DFT-PBE run on WSTe, 2D sheet, strained +1% along both in-plane axes finished: calculated smallest valence-to-conduction band gap at the same k-point = 1.426 eV
DFT-PBE run on tetragonal BaSrHf2O6 in P4/mmm, (001) biaxial strain, ε = -2% finished: calculated smallest valence-to-conduction band gap at the same k-point = 3.849 eV